Calculated properties

At the r²SCAN+D3(BJ) level, an arsenic substitutional on tellurium (As_Te) (site 1 of 2) in trigonal Zr₃SSe₃Te₂ (P3m1) (1 in 8) shows a DOS near EF (about ±0.4 eV) of 0.188 states/eV per atom.

According to GGA-PBEsol, an aluminum substitutional on platinum (Al_Pt) (site 2 of 2) in trigonal RhPt₄Cu₇ (P-3m1) (25% Al) has a DOS near EF (about ±0.4 eV) of 0.571 states/eV per atom.

According to GGA-PBEsol, a scandium substitutional on lanthanum (Sc_La) in orthorhombic La₂NiO₄ (Cmce) (25% Sc) (remark: doubtful) has a DOS near EF (about ±0.4 eV) of 0.109 states/eV per atom, a total spin magnetic moment of the cell of 0.000 μ_B and a largest atomic spin magnetic moment of 1.279 μ_B.

At the GGA-PBEsol level, a sodium substitutional on silver (Na_Ag) in CuAl2-type AgIn₂ (12.5% Na) shows a DOS near EF (about ±0.4 eV) of 0.394 states/eV per atom.